ordered MgSe0.5S0.5 (P3m1) by DFT (r2SCAN) -> spontaneous polarization 52.2 μC cm⁻², upper bound on the polarization switching barrier 53.1 meV atom⁻¹, polar double-well depth (upper bound) 47.0 meV atom⁻¹, upper limit of the intrinsic coercive field 22.0 MV/cm, nonpolar reference energy per atom above the polar state 47.0 meV atom⁻¹
ordered Mg0.2Zn0.8Se (P3m1) by DFT (r2SCAN) -> spontaneous polarization 56.8 μC cm⁻², upper bound on the polarization switching barrier 194 meV atom⁻¹, polar double-well depth (upper bound) 139 meV atom⁻¹, upper limit of the intrinsic coercive field 62.3 MV/cm, nonpolar reference energy per atom above the polar state 139 meV atom⁻¹